At the HSE06@PBE level, GaAl2As3 in Imm2, #44 (+2% (001) biaxial strain) shows a calculated band gap of 1.84 eV.
According to GGA-PBE, TiPO4 in Cmcm, #63 (remark: doubtful) has a density of states within about 0.4 eV of the Fermi level of 0.284 states/eV per atom.
According to GGA-PBE, LiAg2Al in Fm-3m, #225 has a density of states within about 0.2 eV of the Fermi level of 0.279 states/eV per atom and a mean Fermi velocity of 12.02 10⁵ m/s.
At the GGA-PBE level, Sn5S2SeTe2 in I4mm, #107 (1.5 GPa) shows a calculated band gap of 0.16 eV.
At the PW91 level, Ta3NbO8 in P2/m shows a density of states within about 0.4 eV of the Fermi level of 0.424 states/eV per atom.
According to GGA-PBEsol, half-Heusler TiCoSb in F-43m (at 4 GPa) has a lowest optical phonon at the zone centre (negative if imaginary) of 248.6 cm⁻¹.
According to GW (G0W0 from PBE), rock salt LiCl has a calculated band gap of 9.10 eV. Measurements on it find a band gap of 9.4 eV (NaCl structure).
According to SevenNet-0+D3(BJ) (machine-learned potential), TiSiO4 in P2, #3 has a formation energy of -2.91 eV per atom.